First-principles data

Within r²SCAN, the (112) surface of FeGa (Pmna) is found to have a surface energy of 1.26 J/m².

orthorhombic PbCu2SiS4 (Pmn21) was studied in HSE, where its calculated band gap equals 2.17 eV. Experimentally, PbCu2SiS4 (α, trigonal) has a band gap of 1.69 eV.